triclinic FeMn₃Ni₃ (P1), on the lattice of FeMn3Pd3 | PBEsol | density of states within about 0.4 eV of the Fermi level 1.257 states/eV per atom | largest spin moment on one atom 3.473 μB